First-principles data

| Compound | Space group | Functional | Cell volume per atom [Å³/atom] |
|---|---|---|---|
| orthorhombic Zr2ZnIn | #69 | MACE-MPA-0 (machine-learned potential) | 20 |